ordered Ga₀.₅In₁.₅O₃ (R3), neutral fluorine interstitial defect (Fᵢ), 40-atom cell, from the pure elements by revPBE (remark: doubtful: it includes the strain energy of another functional's geometry) → formation enthalpy 1.47 eV
HfZrS2Se2 (Cm), sheet, 3 layers by LDA (remark: doubtful) → ionisation energy 5.94 eV